Simulation summary

formula  system  theory  remark  result
the reaction Rh(EtCp)* → Rh* + (EtCp)* on Rh(111)  -  RPBE//rev-vdW-DF2  this method puts whole depositions too far uphill  reaction energy for separately adsorbed reactants and products 0.88 eV
β-Si3N4(0001) with 6.0 Cl and 6.0 NH per nm²  reaction Cl* + aniline → NHPh* + HCl, 1.50 nm² cell  ωB97M-V//r2SCAN+rVV10  not checked against measurements  energy of the adsorbed products relative to the separated reactants -0.01 eV; E(separated products) − E(separated reactants) 0.28 eV; overall reaction energy, separated reactants to separated products (annealed surface) 0.15 eV; ΔE_des (gaseous product) 0.30 eV